Computed values

Compound  Symmetry  Case  Method  Result
orthorhombic LiFeSbO4  #74  -  PBE+U  formation energy -1.96 eV atom⁻¹
Nb7Mn6B8  P6/m  -  DFT (PBE)  formation energy -0.56 eV atom⁻¹
orthorhombic In5N2P3  #44  -2.25% strain along [100], no Poisson relaxation  MACE-MPA-0 (machine-learned potential)  energy relative to the unstrained structure 4.130 meV atom⁻¹; uniaxial stress (tension positive) -2.739 GPa
hexagonal CsBa2AsBr2  #187  (0001) in-plane biaxial strain of +1.5%  DFT (PBE)  energy relative to the unstrained structure 2.574 meV atom⁻¹; half-trace of the in-plane stress tensor (compression negative) 0.641 GPa
orthorhombic Ba2TiSnO6  #38  +2% [001] uniaxial strain  DFT (PBE)  effective mass of electrons 0.48 mₑ
trigonal Ga3AlN3As  #156  -  DFT (PBEsol)  formation energy -0.49 eV atom⁻¹
ZnFe2HfO6  R3  -  DFT (PBE)  bulk modulus B_0 162 GPa
tetragonal Sr3Zr2S4Te3  #107  -  MACE-MPA-0 (machine-learned potential)  average volume per atom 31.3 A^3/atom